First-principles data

| compound | space group | functional | average distance between Si and its 8 nearest neighbours [Å] |
|---|---|---|---|
| Zr₃Mn₃Ir₃Si₂Ge | Imm2 | HSE | 2.645 |
| Zr₃Mn₃Ir₃SiGe₂ | Imm2 | HSE | 2.642 |
| V4Ru8Ga3Si | Pmmm | r²SCAN | 2.568 |
| RuPd₃Si₄ | Pm | r²SCAN | 2.548 |
| V₂Ga₃Si | Fdd2 | r²SCAN | 2.746 |